Formula; Symmetry; System; Functional; Remark; Result
Ru2FeAl; P4/mmm; -; BEEF-vdW; -; "density of states within about 0.4 eV of the Fermi level 0.713 states/eV per atom; spin polarisation near the Fermi level 1.78 %; largest spin moment on one atom 2.504 μB"
Hf3Ti2Ge3; P63/mcm; neutral Ti vacancy, 32-atom cell; HSE06 hybrid DFT; -; density of states within about 0.4 eV of the Fermi level 0.409 states/eV per atom
yttrium copper oxide Y3CuO; Cmcm; neutral vacant oxygen site (VO), 30-atom supercell; DFT-LDA; -; density of states within about 0.4 eV of the Fermi level 0.851 states/eV per atom
YRhAuAg; Pmmm; Hg substituting for Au, 1 in 8; HSEsol; doubtful; density of states within about 0.4 eV of the Fermi level 0.232 states/eV per atom